compound & symmetry & system & theory & result \\
\hline
Hf3SnO8 & Amm2 & +0.75% uniaxial strain along [001] & PBE & longest Sn bond length in the first coordination shell 2.080 Å; strain averaged over the two transverse directions -0.080 % \\
Ag5CuSn2 & Pmm2 & -1.2% uniaxial strain along [100] & PBE & longest Sn bond length in the first coordination shell 3.110 Å; strain averaged over the two transverse directions 0.511 % \\
Sn2GeSiO8 & Cmmm & +0.75% uniaxial strain along [010] & PBEsol & longest Sn bond length in the first coordination shell 2.096 Å; strain averaged over the two transverse directions -0.060 % \\
Sn₈STe₇ & #47 & - & PBEsol & longest Sn bond length in the first coordination shell 3.285 Å \\
Cu₄In₃Sn & #25 & - & PBE & longest Sn bond length in the first coordination shell 2.826 Å \\
SnGeO4 & Pmn21 & +1% uniaxial strain along [100] & PBE & longest Sn bond length in the first coordination shell 2.097 Å; strain averaged over the two transverse directions -0.346 % \\
FeSn2 & Fmmm & -1% uniaxial strain along [001] & PBE & longest Sn bond length in the first coordination shell 3.489 Å; strain averaged over the two transverse directions 0.203 % \\
Mg₄SnGeSi₂N₈ & #1 & - & PBE & longest Sn bond length in the first coordination shell 2.084 Å \\
PtSn4 & Ccce & -1% biaxial strain in the (001) plane & PBEsol & longest Sn bond length in the first coordination shell 2.994 Å; ε_⊥ (normal to the (001) plane) 0.697 % \\
GeSiCSn & #25 & at 5 GPa & PBEsol & longest Sn bond length in the first coordination shell 2.219 Å; ΔV/V -4.944 % \\
Sn₃GeSi₂N₈ & #6 & -1.5% biaxial strain in the (001) plane & PBE & longest Sn bond length in the first coordination shell 2.108 Å; ε_⊥ (normal to the (001) plane) 1.130 % \\
Ge9Sn2Si & Cm & +1.5% uniaxial strain along [001] & LDA & longest Sn bond length in the first coordination shell 2.610 Å; strain averaged over the two transverse directions -0.344 % \\
Ge₂SnSiO₈ & #1 & -2.25% biaxial strain in the (001) plane & PBEsol & longest Sn bond length in the first coordination shell 1.947 Å; ε_⊥ (normal to the (001) plane) 0.878 % \\
SrSnS3 & Amm2 & at 4.5 GPa & PBE & longest Sn bond length in the first coordination shell 2.599 Å; ΔV/V -7.190 % \\
WSnS₂Te₂ & #44 & - & PBEsol & longest Sn bond length in the first coordination shell 3.088 Å \\
Sn₄S₅Se₃ & #8 & -1.6% biaxial strain in the (001) plane & PBEsol & longest Sn bond length in the first coordination shell 2.693 Å; ε_⊥ (normal to the (001) plane) 0.687 % \\